First-principles data

We ran a fit to the RPA's screening (on r2SCAN's bands) on CuYBaTe3 (Cmcm) and found that its screening parameter is 1.20 Å⁻¹. When hexagonal perovskite Nb4Ba5O15 is calculated with a fit to the RPA's screening (on r2SCAN's bands), the screening parameter is 1.41 Å⁻¹. We ran a fit to the RPA's screening (on r2SCAN's bands) on antifluorite Mg2Ge (Fm-3m) and found that its screening parameter is 1.13 Å⁻¹. We ran a fit to the RPA's screening (on r2SCAN's bands) on AlZn2CuTe4 (I-42m) and found that its screening parameter is 1.17 Å⁻¹. When InBa2SbO6 (Fm-3m) is calculated with a fit to the RPA's screening (on r2SCAN's bands), the screening parameter is 1.44 Å⁻¹. When InCd2CuS4 (I-42m) is calculated with a fit to the RPA's screening (on r2SCAN's bands), the screening parameter is 1.23 Å⁻¹. We ran a fit to the RPA's screening (on r2SCAN's bands) on ordered MgTe0.8S0.2 (I-4m2) and found that its screening parameter is 1.11 Å⁻¹. We ran a fit to the RPA's screening (on r2SCAN's bands) on Zn2MgSe3 (Imm2) and found that its screening parameter is 1.20 Å⁻¹. When Zn3Mg2SeS4 (Cmc2_1) is calculated with a fit to the RPA's screening (on r2SCAN's bands), the screening parameter is 1.23 Å⁻¹. We ran a fit to the RPA's screening (on r2SCAN's bands) on zinc-blende MgTe and found that its screening parameter is 1.09 Å⁻¹. We ran a fit to the RPA's screening (on r2SCAN's bands) on Ba3SiO5 (I4/mcm) and found that its screening parameter is 1.38 Å⁻¹. We ran a fit to the RPA's screening (on r2SCAN's bands) on InAuTe2 (Ibam) and found that its screening parameter is 1.18 Å⁻¹.